Simulation summary

Task: estimate the r2SCAN+U shifted to the HSE06 gap result for CrPaZrO6 (P-31c).
Answer: RI (long-wavelength limit) 2.18, electronic dielectric constant 4.76, refractive index at 589 nm 2.24, optical birefringence (λ → ∞) 0.200, birefringence Δn at 589 nm 0.214 and Abbe number 26

Task: estimate the r2SCAN shifted to the HSE06 gap result for Na2Ti(PO4)2 (P-3).
Answer: RI (long-wavelength limit) 1.71, electronic dielectric constant 2.92, refractive index at 589 nm 1.75, optical birefringence (λ → ∞) 0.004, birefringence Δn at 589 nm 0.004 and Abbe number 25

Q: What does r2SCAN+rVV10 shifted to the HSE06 gap give for SrCaTeSe (R3m)?
A: The RI (long-wavelength limit) is 2.31, the electronic dielectric constant is 5.33, the refractive index at 589 nm is 2.45, the optical birefringence (λ → ∞) is 0.006, the birefringence Δn at 589 nm is 0.003 and the E$_{onset}$ (direct absorption, α = 1/μm) is 3.26 eV.

Task: estimate the r2SCAN shifted to the HSE06 gap result for YBiO$_{3}$ (R3c).
Answer: RI (long-wavelength limit) 2.18, electronic dielectric constant 4.73, refractive index at 589 nm 2.25, optical birefringence (λ → ∞) 0.022, birefringence Δn at 589 nm 0.028 and Abbe number 22